Computed values

Formula	Space group	Case	Method	Remark	Result
antipolar o-Hf$_{0.5}$Zr$_{0.5}$O$_{2}$ (Pbca) with 3.12% Ca cation substitution compensated by 1.56% vacancies on the O sublattice	-	film constrained in plane to the (111) net of the polar phase, biaxially strained by -2%, own lowest-energy orientation, alloy modeled by one Zr$_{16}$Hf$_{15}$CaO$_{63}$ SQS	PBEsol	not checked against measurements	shortest pseudocubic lattice parameter 4.984 Å; intermediate pseudo-cubic cell parameter 5.049 Å; max(a$_{pc}$, b$_{pc}$, c$_{pc}$) 5.202 Å
H-terminated Ge(110)	-	reaction GeH4(g) + H* → GeH3* + H2(g) (exchange with a surface group; the molecule's Ge atom gives one of its own H atoms to the leaving group, and takes the surface's) at a surface Ge atom, surface supercell of 1.36 nm²	RPBE//r2SCAN+rVV10	not checked against measurements	precursor-state adsorption energy before reaction (negative = bound) 0.08 eV; reaction energy from separated reactants to separated products -0.08 eV; energy of the adsorbed products relative to the separated reactants, before desorption -0.06 eV; desorption energy of the volatile product -0.02 eV
an isolated pair of neutral H and Co atoms	-	lowest electronic state found, head-on collision, by centre-of-mass energy	scalar-relativistic PBE0	not checked against measurements	distance of closest approach at 1000 eV 0.1547 Å; distance of closest approach at 3000 eV 0.0766 Å
Os (osmium)	P6$_{3}$/mmc	free-standing (11$\bar{2}$0) nanofilm (thickness 1.78 nm), conduction along [1$\bar{1}$00] at 300 K, 13 atomic planes thick	PBEsol + non-self-consistent spin-orbit coupling on rescaled r2SCAN geometries	not checked against measurements; the relaxation wasn't fully converged; functionals differ widely on its moments	ballistic conductance per unit width 11.2 G₀/nm; Sharvin conductance per unit cross section G$_{Sh}$/A 0.491 ×10¹⁵ S/m²; ratio of ballistic conductance per cross-sectional area to that of the bulk 0.450; σ/σ$_{bulk}$ (same constant τ) 0.131
InGaZnO$_{4}$ (IGZO)	P2/m	Si–vacancy defect pair (Si$_{\mathrm{Ga}}$–V$_{\mathrm{In}}$), Ga and Zn ordered in rows, charge -2, on the In site with 6 O at 2.15 to 2.21 Å, atom: O with 1 Si at 1.65 Å and 2 Zn at 2.04 to 2.05 Å, 1.7 Å from the defect	HSE06 ΔSCF on r2SCAN geometries	such values missed their lab check	O 1s core-level shift relative to the same site in the perfect crystal 0.17 eV; O 1s XPS chemical shift vs. the mean of all oxygen sites in the defect-free crystal 0.24 eV
SiMe2Cl2 adsorbed on amorphous HfO2 with 6.7 OH per nm²	-	not dissociated, surface concentration 0.84E14 cm-2	r2SCAN+rVV10	one small patch, and a learned potential made the glass; at best metastable, as a reacted form is lower in r2SCAN+rVV10; a bond of the surface opens	shortest Cl-Hf bond length between adsorbate and surface 2.79 Å; shortest Si-O bond length between adsorbate and surface 1.66 Å; largest change in d(Si–Cl) from the free to the adsorbed molecule 0.328 Å; largest change in d(Si–C) from the free to the adsorbed molecule 0.028 Å
α-Al2O3	R-3c	interstitial Co, net spin 1 μB at charge 0 and 0 μB at charge -1	HISS	one charge is never the lowest (negative U); this method missed its lab check	acceptor ionization energy (0/−1) 8.19 eV; (0/−1) defect level below the bottom of the conduction band 1.26 eV
TiAlN$_{2}$	I4$_{1}$/amd	Mn diffusion by exchange with a vacancy, ordered alloy, substitutional on the N site, paired with a N vacancy	r²SCAN	this method missed its lab check; a lower path may be missing; diffusion in real samples may be far faster	Q with thermal equilibrium vacancies (relative to N$_{2}$) 6.53 eV
cyclo[CCCHCHCH] adsorbed on Al/Sc-terminated Al3Sc(111) precovered with 13.8 Al per nm²	-	1.16 nm² cell	rev-vdW-DF2	this method missed its lab check on clean surfaces; the surface itself rearranges; an adsorbed state may be short-lived	formation energy ΔE$_{f}$ with respect to gaseous CH$_{4}$ and H$_{2}$ 5.72 eV; adsorption energy penalty vs. the clean surface (positive = weaker binding) 0.51 eV
dissociative ionization of gaseous BH$_{2}$(OH$_{2}$) by electron impact to give BH$_{2}$ + H$_{2}$O⁺ + 2 e⁻	-	-	B2GP-PLYP-D3(BJ)//ωB97X-D3(BJ)	not checked against measurements; the neutral has a lower form	thermochemical threshold at 0 K 12.98 eV
bixbyite indium oxide	Ia$\bar{3}$	S-for-O substitution (S$_{\mathrm{O}}$), net spin moment: 1 μB for charge +1, 0 μB for charge 0	HSE06	one charge is never the lowest (negative U); such values missed their lab check	E(q = +1, R$_{eq}$ of q = 0) − E(q = +1, R$_{eq}$ of q = +1) 0.84 eV; Huang–Rhys factor in charge state +1, starting from the geometry of charge state 0 29; effective phonon energy ħΩ in charge state +1, along the +1/0 configuration coordinate 24 meV; E(q = 0, R$_{eq}$ of q = +1) − E(q = 0, R$_{eq}$ of q = 0) 1.34 eV; Huang–Rhys factor in charge state 0, starting from the geometry of charge state +1 41; effective phonon energy ħΩ in charge state 0, along the +1/0 configuration coordinate 30 meV
amorphous phase of In-Ga-Zn-O with 3:1:1 cation stoichiometry	-	In atom (neighbours O at 2.02, 2.11, 2.19 and 2.19 Å; H at 1.91 Å; nearest metal In at 3.04 Å; 1.91 Å from the defect) at interstitial H (charge -1; as H on metal; nearest metals In at 1.9 Å, In at 1.9 Å, Ga at 2.7 Å, Zn at 3.0 Å and Zn at 3.0 Å)	HSE06 ΔSCF on r2SCAN geometries	not checked against measurements; a learned potential made the glass; usually not the lowest form at this charge; includes a lasting rearrangement of the glass; without the cell's charged background, about 0.2 eV higher per unit of positive charge	E$_{B}$(In 3d) − ⟨E$_{B}$(In 3d, defect-free film)⟩ 0.07 eV
dissociation of an isolated CHClI molecule into CHCl and I⁻ upon capture of a free electron	-	-	B2GP-PLYP-D3(BJ)//ωB97X-D3(BJ)	not checked against measurements; a ground state's spin is unsure	thermochemical threshold at 0 K -0.49 eV
α-cristobalite SiO$_{2}$(101) slab terminated by 4.9 single Si–OH groups per nm² of surface	-	etch step (*O)3SnF + HCl(g) → (*O)2SnClF···*OH (HCl adding across the Sn-O back bond; Sn in place of the reacting Si atom), in-plane cell area of 1.63 nm²	transition-state theory on HSE06-D3(BJ)//r2SCAN+rVV10 with a CCSD(T) cluster correction	r2SCAN+rVV10 missed its lab check on barriers	log10 reaction rate (s⁻¹ per free site, from gas, 1 Torr, 25 °C) 3.0; log10 reaction rate (s⁻¹ per free site, from gas, 1 Torr, 250 °C) 2.7; log10 reaction rate (s⁻¹ per free site, from gas, 1 Torr, 600 °C) 2.7; log10 of the rate constant in s⁻¹ for reaction from the adsorbed state at 25 °C 5.4; log10 of the rate constant in s⁻¹ for reaction from the adsorbed state at 250 °C 8.3; log10 of the rate constant in s⁻¹ for reaction from the adsorbed state at 600 °C 9.8
SiHCl3 adsorbed on bare monoclinic ZrO2(-111)	-	coverage 0.75 per nm², intact	r2SCAN+rVV10	at best metastable, as a reacted form is lower in r2SCAN+rVV10	net charge of the adsorbed species by Bader partitioning 0.10 e; vacuum-level change caused by the adsorbate 0.54 eV
gas-phase reaction SiCl(CH3)3 + Si(OH)(OSiH3)3 → Si(OH)(CH3)3 + SiCl(OSiH3)3	-	second reactant: a molecular model of a lone silanol; surface modeled: silica	transition-state theory with Eckart tunneling on r2SCAN-D4//ωB97X-D3(BJ)	not checked against measurements; a lower saddle may exist	log10 k at 100 °C (high-pressure limit, k in cm³ molecule⁻¹ s⁻¹) -31.6; log10 k at 200 °C (high-pressure limit, k in cm³ molecule⁻¹ s⁻¹) -28.5; log10 k at 300 °C (high-pressure limit, k in cm³ molecule⁻¹ s⁻¹) -26.5; log10 k at 400 °C (high-pressure limit, k in cm³ molecule⁻¹ s⁻¹) -25.1